First-principles data

isolated neutral Ga–Pt atom pair, head-on impact, CM-frame energies, lowest electronic state obtained
functional: scalar-relativistic Hartree-Fock
remark: not checked against measurements
distance of closest approach (at 300 eV): 0.900 Å
distance of closest approach (at 1000 eV): 0.669 Å
distance of closest approach (at 3000 eV): 0.4945 Å

isolated neutral Cl–Ge atom pair, head-on impact, CM-frame energies, lowest electronic state obtained
functional: scalar-relativistic LDA
remark: not checked against measurements
distance of closest approach (at 1 eV): 1.592 Å
distance of closest approach (at 3 eV): 1.538 Å
distance of closest approach (at 10 eV): 1.412 Å
distance of closest approach (at 30 eV): 1.226 Å
distance of closest approach (at 100 eV): 0.961 Å
distance of closest approach (at 300 eV): 0.719 Å

an isolated pair of neutral Cr and Y atoms, lowest electronic state found, head-on collision, by centre-of-mass energy
functional: scalar-relativistic MP2
remark: not checked against measurements; less sure, as one determinant describes the pair poorly; far from CCSD(T), as second order isn't enough
distance of closest approach (at 3 eV): 1.568 Å

isolated neutral O–Ta atom pair, head-on impact, CM-frame energies, lowest electronic state obtained
functional: scalar-relativistic Hartree-Fock
remark: not checked against measurements; lacks spin-orbit coupling, which matters here
distance of closest approach (at 1 eV): 1.366 Å
distance of closest approach (at 3 eV): 1.325 Å
distance of closest approach (at 10 eV): 1.224 Å
distance of closest approach (at 30 eV): 1.072 Å
distance of closest approach (at 100 eV): 0.866 Å

isolated Sn⁰–Sn⁰ atom pair, head-on impact, CM-frame energies, lowest electronic state obtained
functional: scalar-relativistic Hartree-Fock
remark: not checked against measurements
distance of closest approach (at 1 eV): 2.224 Å
distance of closest approach (at 3 eV): 2.074 Å
distance of closest approach (at 10 eV): 1.811 Å
distance of closest approach (at 30 eV): 1.533 Å
distance of closest approach (at 100 eV): 1.243 Å
distance of closest approach (at 300 eV): 0.997 Å

isolated neutral Tc–Bi atom pair, head-on impact, CM-frame energies, lowest electronic state obtained
functional: scalar-relativistic PBE0
remark: not checked against measurements; lacks spin-orbit coupling, which matters here
distance of closest approach (at 1 eV): 2.064 Å
distance of closest approach (at 3 eV): 1.968 Å
distance of closest approach (at 10 eV): 1.791 Å
distance of closest approach (at 30 eV): 1.563 Å
distance of closest approach (at 100 eV): 1.270 Å

isolated neutral Cr–Ni atom pair, head-on impact, CM-frame energies, lowest electronic state obtained
functional: scalar-relativistic PBE0
remark: not checked against measurements
distance of closest approach (at 1 eV): 1.735 Å
distance of closest approach (at 3 eV): 1.576 Å
distance of closest approach (at 10 eV): 1.360 Å
distance of closest approach (at 30 eV): 1.148 Å
distance of closest approach (at 100 eV): 0.915 Å
distance of closest approach (at 300 eV): 0.707 Å

an isolated pair of neutral B and Mg atoms, lowest electronic state found, head-on collision, by centre-of-mass energy
functional: scalar-relativistic CCSD(T)
remark: not checked against measurements
distance of closest approach (at 1000 eV): 0.2474 Å
distance of closest approach (at 3000 eV): 0.133 Å

isolated neutral H–As atom pair, head-on impact, CM-frame energies, lowest electronic state obtained
functional: scalar-relativistic CCSD(T)
remark: not checked against measurements
distance of closest approach (at 1000 eV): 0.1667 Å
distance of closest approach (at 3000 eV): 0.0858 Å

isolated neutral Ga–Pd atom pair, head-on impact, CM-frame energies, lowest electronic state obtained
functional: scalar-relativistic PBE0
remark: not checked against measurements
distance of closest approach (at 1 eV): 1.771 Å
distance of closest approach (at 3 eV): 1.692 Å
distance of closest approach (at 10 eV): 1.536 Å
distance of closest approach (at 30 eV): 1.340 Å
distance of closest approach (at 100 eV): 1.096 Å
distance of closest approach (at 300 eV): 0.856 Å

isolated neutral Cl–Bi atom pair, head-on impact, CM-frame energies, lowest electronic state obtained
functional: scalar-relativistic ωB97M-V
remark: not checked against measurements; lacks spin-orbit coupling, which matters here
distance of closest approach (at 1 eV): 1.898 Å
distance of closest approach (at 3 eV): 1.823 Å
distance of closest approach (at 10 eV): 1.660 Å
distance of closest approach (at 30 eV): 1.439 Å
distance of closest approach (at 100 eV): 1.144 Å

isolated neutral C–Se atom pair, head-on impact, CM-frame energies, lowest electronic state obtained
functional: scalar-relativistic MP2
remark: not checked against measurements
distance of closest approach (at 1 eV): 1.268 Å
distance of closest approach (at 3 eV): 1.233 Å
distance of closest approach (at 10 eV): 1.146 Å
distance of closest approach (at 30 eV): 1.006 Å
distance of closest approach (at 100 eV): 0.787 Å
distance of closest approach (at 300 eV): 0.566 Å

isolated neutral N–Sn atom pair, head-on impact, CM-frame energies, lowest electronic state obtained
functional: scalar-relativistic PBE0
remark: not checked against measurements
distance of closest approach (at 1 eV): 1.506 Å
distance of closest approach (at 3 eV): 1.444 Å
distance of closest approach (at 10 eV): 1.314 Å
distance of closest approach (at 30 eV): 1.132 Å
distance of closest approach (at 100 eV): 0.880 Å
distance of closest approach (at 300 eV): 0.657 Å

an isolated pair of neutral N and Hg atoms, lowest electronic state found, head-on collision, by centre-of-mass energy
functional: scalar-relativistic CCSD(T)
remark: not checked against measurements
distance of closest approach (at 1 eV): 1.960 Å
distance of closest approach (at 3 eV): 1.664 Å
distance of closest approach (at 10 eV): 1.389 Å
distance of closest approach (at 30 eV): 1.157 Å
distance of closest approach (at 100 eV): 0.902 Å
distance of closest approach (at 300 eV): 0.688 Å

isolated neutral Al–Ba atom pair, head-on impact, CM-frame energies, lowest electronic state obtained
functional: scalar-relativistic r2SCAN
remark: not checked against measurements
distance of closest approach (at 1000 eV): 0.553 Å
distance of closest approach (at 3000 eV): 0.3713 Å

an isolated pair of neutral Si and Mn atoms, lowest electronic state found, head-on collision, by centre-of-mass energy
functional: scalar-relativistic PBE0
remark: not checked against measurements
distance of closest approach (at 1000 eV): 0.4462 Å
distance of closest approach (at 3000 eV): 0.2944 Å